Computed values

formula	symmetry	system	theory	remark	result
CsNaZnS2	-	film with its surfaces parallel to the (001) planes, ≈8-Å-thick layer with the outermost S substituted by Se, indices in the ordered crystal's lattice basis	GGA-PBEsol	-	mean distance to the nearest neighbour 2.623 Å; height between the outermost atoms 7.582 Å; distance from a replaced site to the nearest atom of the rest of the film 2.289 Å
tetragonal TiMnFe2Ir2Al2	P-4m2	-	r2SCAN meta-GGA	doubtful	density of states within about 0.4 eV of the Fermi level 0.515 states/eV per atom; spin polarisation near the Fermi level -29.31 %; largest spin moment on one atom 3.609 μB
monoclinic In2B3N5	Cm	neutral nitrogen vacancy (V_N) (site 4 of 5), 30-atom cell, chemical potentials of the pure elements	GGA-PBEsol	-	defect formation energy 0.77 eV
orthorhombic RbC2N2I3	Pmmn	neutral nitrogen vacancy (V_N), simulation box of 32 atoms	HSE06 hybrid DFT	-	theoretical gap between filled and empty levels 1.686 eV; net spin moment of the cell 1 μB
trigonal BaNbRhO6	P312	-	r2SCAN meta-GGA	-	net moment 0.22 μB per atom
tetragonal MoIr3Al2	P4/mmm	(110) surface plane, 6.1 Å thick	r2SCAN meta-GGA	-	density of states within about 0.2 eV of the Fermi level 0.644 states/eV per atom
In2Al5As6Sb	R3m	-	SevenNet-0+D3(BJ) (machine-learned potential)	-	elastic constant C44 17.96 GPa; Poisson's ratio (Hill average) 0.336; Vickers hardness (empirical estimate) 3.452 GPa
Ba2CuO4	I4/mmm	(001) surface, 6.4 Å film	r2SCAN meta-GGA	-	density of states within about 0.2 eV of the Fermi level 0.693 states/eV per atom